First-principles data

crystal & symmetry & theory & lowest zone-center optical phonon frequency (negative if imaginary) [cm⁻¹] \\
\hline
corundum-type In2O3 & R-3c & r2SCAN meta-GGA & 127.6 \\